First-principles data

Calculations on a magnesium interstitial (Mg_{i}) in zinc-blende AlAs (space group F-43m, No. 216) with r2SCAN (remark: the guest may have taken a host atom's site) yield a distance from the Mg atom to its nearest neighbour, As (charge 0) of 2.40 Å.